Computed values

amorphous InGaZnO4 (cooled at 3 K/ps), O atom (bonded to 2 Ga and 1 Zn; 3.22 Å from the defect) at interstitial H (charge -1; as a hydroxyl; nearest metals Ga at 2.4 Å, Zn at 2.6 Å, Ga at 2.6 Å, In at 2.7 Å and In at 2.9 Å) | DFT-r2SCAN (remark: such values missed their lab check; a learned potential made the glass; metals trap two of the electrons, and in HSE06 such forms are almost never as stable as charge +1; includes a lasting rearrangement of the glass) | ¹⁷O NMR quadrupolar coupling parameter C_Q 5.19 MHz | EFG asymmetry parameter η 0.48